First-principles data

When gaseous NClBr (name: bromochloronitrogen) is calculated with ωB97M-V//ωB97X-D3(BJ), the Br 4p share of the extra electron's orbital in the fragmented anion is 98 % and the root-mean-square radius of the extra electron's orbital in the fragmented anion is 1.4 Å.